{"compound": "the gas-phase dissociation Cu(vtms) → Cu + SiMe3(vinyl)", "system": "vtms: vinyltrimethylsilane", "method": "r²SCAN-D4//ωB97X-D3(BJ)", "remark": "not checked against measurements", "D_0 [eV]": 0.70}
{"compound": "gas-phase dissociation ZrMeCl → ZrMe + Cl", "method": "CCSD(T)//ωB97X-D3(BJ)", "remark": "not checked against measurements; a ground state's spin is unsure; spin-contaminated", "D_0 [eV]": 5.08}
{"compound": "gas-phase dissociation tmeda → (CH3)2NCH2CH2 + NMe2", "system": "parent molecule: tetramethylethylenediamine", "method": "CCSD(T)//ωB97X-D3(BJ)", "remark": "not checked against measurements", "D_0 [eV]": 3.31}
{"compound": "gas-phase dissociation CHCl=CHCl → CHCl + CHCl", "system": "parent molecule: (Z)-1,2-dichloroethylene", "method": "ωB97M-V//ωB97X-D3(BJ)", "remark": "not checked against measurements; a ground state's spin is unsure", "D_0 [eV]": 6.49}
{"compound": "gas-phase CoF(CO) fragmentation yielding CoF and CO", "method": "PBE0-D3(BJ)//ωB97X-D3(BJ)", "remark": "not checked against measurements; a ground state's spin is unsure", "D_0 [eV]": 2.04}
{"compound": "gas-phase dissociation Hhfac → CF3CCHC(O)CF3 + OH", "system": "parent molecule: hexafluoroacetylacetone (enol)", "method": "PBE0-D3(BJ)//ωB97X-D3(BJ)", "remark": "not checked against measurements", "D_0 [eV]": 5.17}
{"compound": "the gas-phase dissociation ScI2(OH) → ScI2 + OH", "method": "r²SCAN-D4//ωB97X-D3(BJ)", "remark": "not checked against measurements", "D_0 [eV]": 5.56}
{"compound": "the gas-phase dissociation AlCl2Br → AlCl2 + Br", "method": "r²SCAN-D4//ωB97X-D3(BJ)", "remark": "not checked against measurements", "D_0 [eV]": 4.19}
{"compound": "gas-phase dissociation GeMe(OH) → GeMe + OH", "method": "PBE0-D3(BJ)//ωB97X-D3(BJ)", "remark": "not checked against measurements", "D_0 [eV]": 4.27}
{"compound": "splitting of a free VI₂ molecule into neutral VI and I fragments", "method": "B2GP-PLYP-D3(BJ)//ωB97X-D3(BJ)", "remark": "not checked against measurements", "D_0 [eV]": 3.39}
{"compound": "gas-phase dissociation B(CH2Ph)Cl2 → B(CH2Ph)Cl + Cl", "method": "B2GP-PLYP-D3(BJ)//ωB97X-D3(BJ)", "remark": "not checked against measurements", "D_0 [eV]": 5.16}
{"compound": "gas-phase dissociation ZnMe2(NMe3) → ZnMe(NMe3) + CH3", "method": "ωB97M-V//ωB97X-D3(BJ)", "remark": "not checked against measurements", "D_0 [eV]": 3.22}
{"compound": "gas-phase dissociation SbEt → Sb + C2H5", "method": "r²SCAN-D4//ωB97X-D3(BJ)", "remark": "not checked against measurements", "D_0 [eV]": 1.80}
{"compound": "gas-phase SnH₂(OH)₂ fragmentation yielding SnH₂(OH) and OH", "method": "ωB97M-V//ωB97X-D3(BJ)", "remark": "not checked against measurements", "D_0 [eV]": 3.93}
{"compound": "gas-phase IrF₂(OH) fragmentation yielding IrF₂ and OH", "method": "PBE0-D3(BJ)//ωB97X-D3(BJ)", "remark": "not checked against measurements", "D_0 [eV]": 2.59}
{"compound": "gas-phase ZrCl₄(C₂H₄) fragmentation yielding ZrCl₄ and C₂H₄", "method": "r²SCAN-D4//ωB97X-D3(BJ)", "remark": "not checked against measurements", "D_0 [eV]": 0.19}